Within PET-OMat-S+D3(BJ) (machine-learned potential), Y3Sc2InN6 in P2/m is found to have a lowest zone-center optical phonon frequency (negative if imaginary) of 100.0 cm-1.
Zn3SeTe2 in No. 139 was studied in PET-OMAD-S (machine-learned potential), where its lowest zone-center optical phonon frequency (negative if imaginary) equals -57.33 cm-1.
Within DFT-PBEsol, ZrSiC2 in P4/mmm is found to have a lowest zone-center optical phonon frequency (negative if imaginary) of -376.0 cm-1.
the lead aluminum telluride PbAl2Te4 in No. 97 was studied in PET-OMat-S (machine-learned potential), where its lowest zone-center optical phonon frequency (negative if imaginary) equals -40.79 cm-1.
Within MACE-MPA-0 (machine-learned potential), double perovskite Cs2AgInF6 in No. 225 is found to have a lowest zone-center optical phonon frequency (negative if imaginary) of 47.61 cm-1.
Within PET-MAD-S 1.6 (machine-learned potential), intermetallic Ti5Nb in No. 47 (remark: doubtful: it relaxed to a cell whose proportions differ from the given one's by over 8%) is found to have a lowest zone-center optical phonon frequency (negative if imaginary) of 28.49 cm-1.
intermetallic TiAl in No. 187 ((11-20) in-plane biaxial strain of +0.8%) was studied in PET-OMat-S (machine-learned potential), where its lowest zone-center optical phonon frequency (negative if imaginary) equals 144.0 cm-1.
Within PBE+D3(BJ), ZrSSe in No. 156 (+2.4% [11-20] uniaxial strain, lateral dimensions fixed) is found to have a lowest zone-center optical phonon frequency (negative if imaginary) of 111.7 cm-1.
Within SevenNet-l3i5 (machine-learned potential), the nickel tungsten oxide NiWO4 in No. 13 (+2% uniaxial strain parallel to [100]) (remark: not the ground state) is found to have a lowest zone-center optical phonon frequency (negative if imaginary) of 93.25 cm-1.
the magnesium beryllium phosphide MgBe2P2 in No. 164 was studied in DFT (LDA), where its lowest zone-center optical phonon frequency (negative if imaginary) equals 162.7 cm-1, its one-third of the trace of the high-frequency dielectric tensor equals 9.692, its orientationally averaged refractive index in the long-wavelength limit equals 3.113 and its optical birefringence (extraordinary minus ordinary) equals 0.050.
the sodium lithium chloride Na3LiCl4 in No. 215 was studied in MACE-MPA-0 (machine-learned potential), where its lowest zone-center optical phonon frequency (negative if imaginary) equals 68.79 cm-1.
antifluorite Rb2Te was studied in DFT-PBE, where its lowest zone-center optical phonon frequency (negative if imaginary) equals 69.87 cm-1.
trigonal K2GeF6 was studied in DFT-PBEsol, where its lowest zone-center optical phonon frequency (negative if imaginary) equals 67.12 cm-1.
Within SevenNet-0 (machine-learned potential), NbMoCo4 in F-43m is found to have a lowest zone-center optical phonon frequency (negative if imaginary) of 74.05 cm-1.
InAlAsSb in No. 25 ((001) in-plane biaxial strain of +2.4%) was studied in PW91, where its lowest zone-center optical phonon frequency (negative if imaginary) equals 60.12 cm-1.
Within DFT-PBEsol, the cadmium zinc sulfide CdZn3S4 in No. 6 is found to have a lowest zone-center optical phonon frequency (negative if imaginary) of 47.61 cm-1, a one-third of the trace of the high-frequency dielectric tensor of 6.089 and an orientationally averaged refractive index in the long-wavelength limit of 2.468.
Within SevenNet-0 (machine-learned potential), GeHfO2S in No. 123 is found to have a lowest zone-center optical phonon frequency (negative if imaginary) of -204.2 cm-1.
Within DFT (LDA), rhombohedral Ni3Se2 ((0001) in-plane biaxial strain of -1%) is found to have a lowest zone-center optical phonon frequency (negative if imaginary) of 160.6 cm-1.
the tantalum titanium nitride TaTi2N3 in No. 155 was studied in PET-OMat-S (machine-learned potential), where its lowest zone-center optical phonon frequency (negative if imaginary) equals 229.8 cm-1.
Within rVV10, Mo2S2SeTe in P3m1 is found to have a lowest zone-center optical phonon frequency (negative if imaginary) of 24.86 cm-1.
intermetallic ThAu2Al2 in No. 129 ((110) in-plane biaxial strain of -1.5%) was studied in PET-OMat-S (machine-learned potential), where its lowest zone-center optical phonon frequency (negative if imaginary) equals 49.60 cm-1.
the barium aluminum tantalum oxide Ba2AlTaO6 in No. 123 was studied in DFT-PBEsol, where its lowest zone-center optical phonon frequency (negative if imaginary) equals 106.2 cm-1.
Within PET-OMat-S+D3(BJ) (machine-learned potential), θ-Al2O3 in No. 12 is found to have a lowest zone-center optical phonon frequency (negative if imaginary) of 203.9 cm-1.
Nb2Mo2CAs3 in P3m1 was studied in PET-MAD-S 1.6 (machine-learned potential), where its lowest zone-center optical phonon frequency (negative if imaginary) equals 97.43 cm-1.